The point defect H_i× in orthorhombic V2ReMoS8 [Pmm2, orthorhombic] (cell size N_atoms = 24) was studied in LDA, where its D(E) averaged from about 0.4 eV below to about 0.4 eV above E_F equals 0.179 states/eV per atom. Within HSE06, a neutral Cs vacancy (next to 2 Br, 3 Cl and 1 H) in Cs4HCl2Br [P2/m] (32-atom cell) is found to have a computed largest eigenvalue gap in the neighborhood of the Fermi level of 4.142 eV, a computed HOMO-LUMO energy gap ΔE_HL of 0.036 eV, a net spin magnetic moment per cell of 1 μB and a largest atomic spin magnetic moment of 0.425 μB. Within HSE06, hexagonal Pd5AgSn3 [P6_3/mcm, hexagonal] is found to have a D(E) averaged from about 0.4 eV below to about 0.4 eV above E_F of 0.265 states/eV per atom. Within PBEsol, the (1 0 0) orthorhombic Sc2SbSe surface [Pnma, orthorhombic] (slab thickness = 6.8 Å) is found to have a D(E) averaged from about 0.2 eV below to about 0.2 eV above E_F of 0.827 states/eV per atom. A (101) thin film of TiAg (around 14 Å in thickness) was studied in HSEsol, where its computed band gap equals 0.00 eV. trigonal VNbCSn [P-3m1, trigonal] was studied in r2SCAN, where its D(E) averaged from about 0.4 eV below to about 0.4 eV above E_F equals 0.591 states/eV per atom. Within HSE06, the (100) surface of Pt3Au2Cu4 [C2/m] (16.0 Å film) is found to have an E_vac − E_F of 4.73 eV. the (10-10) hexagonal Ca3MnGa3Ge2 surface [P-62m, hexagonal] (slab thickness = 6.0 Å) was studied in MACE-MPA-0 (machine-learned potential), where its surface energy equals 0.83 J m-2. Within r²SCAN+rVV10, the (0 0 1) tetragonal yttrium dicarbide surface (slab thickness = 12.3 Å) is found to have a surface energy of 1.32 J m-2. CoPt2Pd [P4/mmm] was studied in PBEsol (remark: without LO-TO splitting), where its highest-frequency Γ mode without LO–TO splitting equals 257 cm^-1. Within HISS, a 2D sheet of monoclinic ordered HfS1.5Se0.5 [P2_1/m, monoclinic] (1-layer slab) is found to have an ionization potential (IP) of 7.00 eV. Within PBEsol, the point defect Kr_i× in tetragonal Ag2CuPTe4 [I-4, tetragonal] (cell size N_atoms = 32) is found to have a computed HOMO-LUMO energy gap ΔE_HL of 0.000 eV. Within LDA, the point defect Bi_Na× in rhombohedral bismuth sodium titanate [R3, rhombohedral] (cell size N_atoms = 40) is found to have a largest atomic spin magnetic moment of 0.000 μB. the (1 0 0) cadmium metagermanate perovskite surface (slab thickness = 10.6 Å) was studied in HSE06, where its computed direct band gap equals 2.740 eV. The point defect Sr_Rb in cubic Rb2AcOsO6 [Fm-3m, cubic] (site fraction 1/8) was studied in PBEsol, where its ΔE_sub equals -2.17 eV. Within r2SCAN, tetragonal Ni15PdPt16 [I4/mmm, tetragonal] is found to have an a-axis lattice constant of 7.663 angstrom and a lattice constant c of 14.46 angstrom.